Computed values

ZrMoN in P4/nmm, No. 129
functional: DFT-r2SCAN
ρ(300 K) for 8 nm × 8 nm wire from r2SCAN: 36.4 uOhm cm

Ta4CoAs in P4/mcc, No. 124
functional: DFT-r2SCAN
ρ(300 K) for 8 nm × 8 nm wire from r2SCAN: 97.8 uOhm cm

Al5Si in P4/mmm, No. 123
functional: DFT-r2SCAN
ρ(300 K) for 8 nm × 8 nm wire from r2SCAN: 10.5 uOhm cm

ZrBi in Cmcm, No. 63
functional: DFT-r2SCAN
ρ(300 K) for 8 nm × 8 nm wire from r2SCAN: 110.5 uOhm cm

La4BiSe3 in R-3m
functional: DFT-r2SCAN
ρ(300 K) for 8 nm × 8 nm wire from r2SCAN: 55.6 uOhm cm

TaCo2Al5 in I4/mmm, No. 139
functional: DFT-r2SCAN
ρ(300 K) for 8 nm × 8 nm wire from r2SCAN: 53.7 uOhm cm

ScZr2Bi in Cmcm
functional: DFT-r2SCAN
ρ(300 K) for 8 nm × 8 nm wire from r2SCAN: 80.8 uOhm cm

Sr2ZnGeSi2 in Pmm2, No. 25
functional: DFT-r2SCAN
ρ(300 K) for 8 nm × 8 nm wire from r2SCAN: 37.8 uOhm cm

BaAg2Zn3 in P6/mmm, No. 191
functional: DFT-r2SCAN
ρ(300 K) for 8 nm × 8 nm wire from r2SCAN: 27.4 uOhm cm

Ru3GaGe2 in P-3m1
functional: DFT-r2SCAN
ρ(300 K) for 8 nm × 8 nm wire from r2SCAN: 22.1 uOhm cm

CuAs in P63/mmc
functional: DFT-r2SCAN
ρ(300 K) for 8 nm × 8 nm wire from r2SCAN: 25.5 uOhm cm

Sn4As3 in R-3m, No. 166
functional: DFT-r2SCAN
ρ(300 K) for 8 nm × 8 nm wire from r2SCAN: 35.2 uOhm cm

Hf2CBi in R-3m, No. 166
functional: DFT-r2SCAN
ρ(300 K) for 8 nm × 8 nm wire from r2SCAN: 28.0 uOhm cm

ordered ScMg0.5Zn1.5 in P-3m1, No. 164
functional: DFT-r2SCAN
ρ(300 K) for 8 nm × 8 nm wire from r2SCAN: 54.4 uOhm cm

rock-salt LaSe in Fm-3m, No. 225
functional: DFT-r2SCAN
ρ(300 K) for 8 nm × 8 nm wire from r2SCAN: 34.5 uOhm cm

KIrSi in P4/nmm, No. 129
functional: DFT-r2SCAN
ρ(300 K) for 8 nm × 8 nm wire from r2SCAN: 55.6 uOhm cm

ZrTaSi in I4/mmm, No. 139
functional: DFT-r2SCAN
ρ(300 K) for 8 nm × 8 nm wire from r2SCAN: 36.8 uOhm cm

Hf3CSb in Cmcm, No. 63
functional: DFT-r2SCAN
ρ(300 K) for 8 nm × 8 nm wire from r2SCAN: 35.7 uOhm cm

Sc4ZrN4 in C2/m, No. 12
functional: DFT-r2SCAN
ρ(300 K) for 8 nm × 8 nm wire from r2SCAN: 30.7 uOhm cm

Ti2V2C3 in C2/c, No. 15
functional: DFT-r2SCAN
ρ(300 K) for 8 nm × 8 nm wire from r2SCAN: 52.4 uOhm cm

LaRhGe2 in Cmcm, No. 63
functional: DFT-r2SCAN
ρ(300 K) for 8 nm × 8 nm wire from r2SCAN: 29.7 uOhm cm

Zr4AlN2 in Cmcm, No. 63
functional: DFT-r2SCAN
ρ(300 K) for 8 nm × 8 nm wire from r2SCAN: 37.4 uOhm cm

Ni2PtB in Cmcm, No. 63
functional: DFT-r2SCAN
ρ(300 K) for 8 nm × 8 nm wire from r2SCAN: 21.8 uOhm cm

HfIrCu in Pnma, No. 62
functional: DFT-r2SCAN
ρ(300 K) for 8 nm × 8 nm wire from r2SCAN: 29.1 uOhm cm

SrIn5 in P6/mmm, No. 191
functional: DFT-r2SCAN
ρ(300 K) for 8 nm × 8 nm wire from r2SCAN: 45.5 uOhm cm

BaRhCd in Pnma, No. 62
functional: DFT-r2SCAN
ρ(300 K) for 8 nm × 8 nm wire from r2SCAN: 62.9 uOhm cm

Hf2ZrO in Cmmm, No. 65
functional: DFT-r2SCAN
ρ(300 K) for 8 nm × 8 nm wire from r2SCAN: 27.8 uOhm cm

CaCuAs2 in Pnma, No. 62
functional: DFT-r2SCAN
ρ(300 K) for 8 nm × 8 nm wire from r2SCAN: 56.4 uOhm cm

NiPdGe in P4/nmm, No. 129
functional: DFT-r2SCAN
ρ(300 K) for 8 nm × 8 nm wire from r2SCAN: 47.7 uOhm cm

Y3As2Te in C2/m, No. 12
functional: DFT-r2SCAN
ρ(300 K) for 8 nm × 8 nm wire from r2SCAN: 50.1 uOhm cm

half-Heusler MgPtSb in F-43m, No. 216
functional: DFT-r2SCAN
ρ(300 K) for 8 nm × 8 nm wire from r2SCAN: 25.4 uOhm cm

ZnAl4 in R-3m, No. 166
functional: DFT-r2SCAN
ρ(300 K) for 8 nm × 8 nm wire from r2SCAN: 9.5 uOhm cm